Simulation summary

ZrHfAsP (P-3m1), neutral missing Hf atom (V(Hf)), 32-atom cell, from the pure elements by r2SCAN+SOC (remark: doubtful: it includes the strain energy of another functional's geometry) -> formation enthalpy 3.37 eV
FeV3 (Pm-3n), Ni on the Fe site (Ni(Fe)), 1 in 8 by hybrid DFT (HSE06) -> energy of substitution -1.52 eV